{"compound": "CaSnN2", "space_group": "I-42d, #122", "method": "DFT (PBEsol)", "electron band mass [m₀]": 0.24}